We ran CCSD(T) with measured sublimation enthalpies and rev-vdW-DF2's formation energy of the solid on the reaction Ti(N(CH3)2)2Cl2(g) + 3 SiH3Cl(g) → TiSi2(s) + 2 CH3NCH2(g) + SiCl2(g) + 4 H2(g) + 3 HCl(g) and found that its ΔH_rxn(298 K) is 5.59 eV.